When the neutral Co self-interstitial (Co_{i}) in tetragonal Co3NiSi8 [I4/mmm, no. 139] (24-atom supercell, elemental reference states) is calculated with PBEsol, the formation energy is -0.4 eV.